DFT results

Task: estimate the PBEsol+DMFT result for NiIrCoAl (space group Pmmm).
Answer: max. long-lived d moment (PM state) 0.703 μ_B, max. instantaneous d moment 1.565 μ_B and mass enhancement m*/m 1.742

Q: What does PBEsol+DMFT give for TlIrFeHf (space group F-43m)?
A: The max. long-lived d moment (PM state) is 0.753 μ_B, the max. instantaneous d moment is 1.892 μ_B and the mass enhancement m*/m is 2.101.

Task: estimate the PBEsol+DMFT result for NbSb (space group P2₁3).
Answer: max. long-lived d moment (PM state) 0.138 μ_B, max. instantaneous d moment 1.765 μ_B and mass enhancement m*/m 1.134

Task: estimate the PBEsol+DMFT result for V4C2AsSe (space group P-6m2) (on the lattice of Ti4C2AsSe).
Answer: max. long-lived d moment (PM state) 0.391 μ_B, max. instantaneous d moment 1.864 μ_B and mass enhancement m*/m 1.356

Q: What does PBEsol+DMFT give for MnPtRhTa (space group I-4m2)?
A: The max. long-lived d moment (PM state) is 3.060 μ_B and the max. instantaneous d moment is 3.335 μ_B.

Task: estimate the PBEsol+DMFT result for NiMn₃Y₂Ge₄ (space group C222).
Answer: max. long-lived d moment (PM state) 2.383 μ_B and max. instantaneous d moment 2.867 μ_B

Task: estimate the PBEsol+DMFT result for ZnFeRuY₂ (space group Imm2).
Answer: max. long-lived d moment (PM state) 1.791 μ_B, max. instantaneous d moment 2.306 μ_B and mass enhancement m*/m 3.163

Task: estimate the PBEsol+DMFT result for VNbP (space group P-62m).
Answer: max. long-lived d moment (PM state) 0.189 μ_B, max. instantaneous d moment 1.843 μ_B and mass enhancement m*/m 1.212

Task: estimate the PBEsol+DMFT result for h-Al₂Ti ((100) in-plane biaxial strain of -3%).
Answer: max. long-lived d moment (PM state) 0.158 μ_B, max. instantaneous d moment 1.652 μ_B and mass enhancement m*/m 1.157

Q: What does PBEsol+DMFT give for ScTiCo2 (space group I4/mmm)?
A: The max. long-lived d moment (PM state) is 0.382 μ_B, the max. instantaneous d moment is 1.625 μ_B and the mass enhancement m*/m is 1.607.

Q: What does PBEsol+DMFT give for WV₂ (space group Fmmm)?
A: The max. long-lived d moment (PM state) is 0.200 μ_B, the max. instantaneous d moment is 1.848 μ_B and the mass enhancement m*/m is 1.215.

Q: What does PBEsol+DMFT give for palladinite (palladium oxide) (+2% uniaxial strain parallel to [001])?
A: The max. long-lived d moment (PM state) is 0.069 μ_B, the max. instantaneous d moment is 0.872 μ_B and the mass enhancement m*/m is 1.198.

Task: estimate the PBEsol+DMFT result for Ni₂CoAl₃ (space group P4/mmm).
Answer: max. long-lived d moment (PM state) 0.162 μ_B, max. instantaneous d moment 1.325 μ_B and mass enhancement m*/m 1.238

Q: What does PBEsol+DMFT give for GeTi₃C₃Sn (space group Amm2)?
A: The max. long-lived d moment (PM state) is 0.112 μ_B, the max. instantaneous d moment is 1.536 μ_B and the mass enhancement m*/m is 1.102.

Q: What does PBEsol+DMFT give for BiTiSe₂ (space group P-6m2)?
A: The max. long-lived d moment (PM state) is 0.417 μ_B, the max. instantaneous d moment is 1.584 μ_B and the mass enhancement m*/m is 1.391.

Task: estimate the PBEsol+DMFT result for ScTiW4 (space group F-43m).
Answer: max. long-lived d moment (PM state) 0.162 μ_B, max. instantaneous d moment 1.600 μ_B and mass enhancement m*/m 1.064